First-principles data

PET-MAD-S 1.6 (machine-learned potential) run on Pd3Cd (P63/mmc, no. 194) finished: V/N = 15.9 Å³/atom
HSE06 hybrid DFT run on Zr3AlC2 MAX phase (P63/mmc), Se substituting for C, 1 in 12 finished: density of electronic states g(E) within roughly 0.4 eV on either side of the Fermi level = 0.238 states/eV per atom
BEEF-vdW run on MnRh2TeO8 (P2/m, no. 10), neutral antisite Mn on the Rh sublattice (Mn_Rh), 24-atom cell, from the pure elements (remark: doubtful: it includes the strain energy of another functional's geometry) finished: defect formation enthalpy ΔHf = -2.77 eV
DFT-LDA run on TaW3S6Se2 (Pmm2, no. 25) finished: density of electronic states g(E) within roughly 0.4 eV on either side of the Fermi level = 0.231 states/eV per atom
HSEsol run on V2Ir3Zn(110) slab (P4/mmm, no. 123), 7.9 Å film finished: calculated E_gap = 0.00 eV
r2SCAN meta-GGA run on TiCoAl(10-10) slab (P63/mmc, no. 194), 3.6 Å film finished: average nearest-neighbor distance = 2.161 Å, z_max − z_min of the slab's atomic positions = 2.857 Å, min. internuclear distance = 1.966 Å
r2SCAN meta-GGA run on ordered Ga0.5Al0.5N(100) slab (Pca21, no. 29), 10.9 Å film finished: average nearest-neighbor distance = 1.850 Å, z_max − z_min of the slab's atomic positions = 9.022 Å, min. internuclear distance = 1.761 Å
r2SCAN+rVV10 run on hexagonal ditungsten trinitride, N-site P (P_N) (3-fold site), 1 in 24 finished: a-axis lattice constant = 2.891 Å, c = 15.55 Å, mean distance between the dopant and its 3 nearest neighbours = 2.460 Å, atomic volume change ΔΩ/Ω0 = 1.240 %
DFT (PBEsol) run on CoI3 (R-3, no. 148) finished: calculated E_gap = 0.61 eV
PET-OMat-S (machine-learned potential) run on SrZnBiH (P3m1, no. 156) finished: lowest zone-center optical phonon frequency (negative if imaginary) = 89.00 1/cm
OFR2 run on CaTi2Ir2 (I4/mmm, no. 139), neutral interstitial Ir (Ir_i), 25-atom cell finished: density of electronic states g(E) within roughly 0.4 eV on either side of the Fermi level = 0.622 states/eV per atom
PET-MAD-S 1.6 (machine-learned potential) run on Y5PdTe4 (I4/m, no. 87) finished: bulk modulus B0 = 46 GPa